bare 4H-SiC(11-20), surface Si atom (bonded to 3 C, and to C of the adsorbate; 0.1 Å above the adsorbate-free surface's top heavy atom) beside reacted SiMe3(NMe2) (split into C4H12NSi (on C and Si) and CH3 (on Si)), coverage 0.93 per nm² | r2SCAN on r2SCAN+rVV10 geometries (remark: other products may be lower) | Bader charge of Si (ground state): 2.76 e | Bader charge of Si (with the core hole, counting its charge): 1.70 e
unfunctionalized (10-10) face of ZnO in the wurtzite structure, Si atom (in SiH3; bonded to 3 H, and to O of the surface) of reacted SiH4 (split into SiH3 (on O) and H (on Zn)), areal coverage of 0.75 per square nanometer | r2SCAN on r2SCAN+rVV10 geometries (remark: other products may be lower) | Bader charge of Si (ground state): 2.76 e | Bader charge of Si (with the core hole, counting its charge): 2.13 e | adsorbate's gain of Bader electrons with the core hole (which overstates the charge transfer): 0.41